DFT results

r²SCAN+rVV10//rev-vdW-DF2 run on elementary step CH3CH(CH3)OH(ad) → CH3CH(CH2)OH(ad) + H(ad) on acac-modified Ru(0001) (ligand density 2.5 nm⁻²), 1.59 nm² cell, acac: acetylacetonate (remark: the same calculation in rev-vdW-DF2 missed its lab check on clean surfaces' barriers; the clean surface's cell may differ in width) finished: coverage-induced shift of the transition-state energy from its clean-surface value, both relative to the gas phase = 0.46 eV
RPBE//rev-vdW-DF2 run on reaction Rh(cod)(Cp)* → Rh(Cp)* + cod* on Rh(111) precovered with 1.3 (Cp) per nm², 1.57 nm² cell, cod: 1,5-cyclooctadiene (remark: DFT didn't follow the whole path; the clean surface's value is doubtful) finished: coverage-induced shift of the transition-state energy from its clean-surface value, both relative to the gas phase = 0.42 eV